Calculated properties

compound, space group, method, DOS(EF) [per eV per atom]
Zr3AgN, "Pm-3m, cubic", r2SCAN meta-GGA, 0.51
Sc3MgCu4, "R-3m, rhombohedral", r2SCAN meta-GGA, 0.53
Sc6Mg5In, Cmmm, r2SCAN meta-GGA, 0.90
CaPdAu4, F-43m, r2SCAN meta-GGA, 0.23
BaAg2, P6/mmm, r2SCAN meta-GGA, 0.34
SrIrPdGaSn, "P4/nmm, tetragonal", r2SCAN meta-GGA, 0.53
Ti3Ni12Sb, "P4/mmm, tetragonal", r2SCAN meta-GGA, 0.40
TiNbGe, I4/mmm, r2SCAN meta-GGA, 0.53
TiPdCuAl, "F-43m, cubic", r2SCAN meta-GGA, 0.45
hafnium ditelluride, "P6_3mc, hexagonal", r²SCAN+rVV10, 0.14
Hf4NiRu3, "Pmmm, orthorhombic", r2SCAN meta-GGA, 0.29
CaPd2Sb2, "P4/nmm, tetragonal", r2SCAN meta-GGA, 0.42
BaCu2Zn, "R3m, rhombohedral", r2SCAN meta-GGA, 0.61
Sr3Ni2Ga3, C2/m, r2SCAN meta-GGA, 0.47
Ag3GaAl2, P21/m, r2SCAN meta-GGA, 0.25
Mg2Rh5PdB2, "P4/mbm, tetragonal", r2SCAN meta-GGA, 0.64